Simulation summary

orthorhombic carbon dioxide (CO2) [Pbcn]
functional: HISS
remark: doubtful: it includes the strain energy of another functional's geometry
total energy with respect to the Pa-3 structure: 11.84 meV atom⁻¹